DFT results

We ran HSE06 on r2SCAN+rVV10 geometries on the (100) 180° domain wall in orthorhombic Pca21 ZrO₂ (with the tetragonal pattern kept and the polar layers in register) (remark: not checked against measurements) and found that its wall energy is 167 mJ/m² and its domain-wall migration barrier for a one-step shift of the whole wall, with O staying in its cation tetrahedron is 74.0 mJ/m².